DFT results

the reaction MoCl5* → MoCl4* + Cl* on Mo(110) precovered with 10.7 O per nm², 1.12 nm² cell / RPBE//rev-vdW-DF2 (remark: this method puts whole depositions too far uphill; the layer rearranges into a higher form than its reference, and a lower one may exist; it may split as it lands; a ligand has nearly left the adsorbed molecule; the layer has a lower arrangement that the search missed) / ΔE_r (each adsorbed species calculated separately): -1.37 eV
pristine Ru(0001), reaction iPrOH → OiPr* + H* (by O-H scission; iPrOH = isopropanol), 1.01 nm² cell / r2SCAN+rVV10 (remark: not checked against measurements) / energy of the adsorbed products relative to the separated reactants: -1.96 eV